Simulation summary

Task: estimate the GGA-PBE result for the (010) surface of PdTeSe (C2/m) (5.9 Å film).
Answer: mean NN distance 2.549 angstrom, z_max − z_min of the slab's atomic positions 3.732 angstrom and min. internuclear distance 2.465 angstrom

Task: estimate the DFT-LDA result for InGaSe2 (P-6m2).
Answer: computed largest energy gap near the Fermi level 0.362 eV and computed ε(lowest unoccupied) − ε(highest occupied) 0.362 eV

Q: What does vdW-DF-cx give for a sheet of LuYCl6 (C2, No. 5) (number of layers: 1)?
A: The ionisation energy is 8.11 eV.

In experiments on GaSe (phase not stated), the ionisation energy is 5.4 eV.
Q: What does HSE06@PBE give for a sheet of gamma-gallium selenide (2 monolayers)?
A: The ionisation energy is 5.86 eV.

Task: estimate the GGA-PBE result for Ta substituting for W in WO3 (P4/nmm) (25% Ta).
Answer: unit cell dimension a 5.426 angstrom, cell length c 3.956 angstrom, mean dopant-site bond length (CN = 5) 1.950 angstrom and change in average atomic volume 1.533 %

Task: estimate the GGA-PBEsol result for ZrHfCN (P3m1, No. 156).
Answer: near-Fermi-level density of states (DOS, window half-width ≈ 0.2 eV) 0.314 states/eV per atom and mean Fermi velocity ⟨v_F⟩ 5.122 10⁵ m/s

Task: estimate the GGA-PBEsol result for a neutral Cu interstitial in LiLu4AlSe8 (F-43m) (28-atom cell).
Answer: greatest distance moved by any host atom 0.186 angstrom

Task: estimate the r2SCAN meta-GGA result for the Ga3Zr(100) surface (I4/mmm, No. 139) (7.8 Å thin film).
Answer: vacuum work function 4.29 eV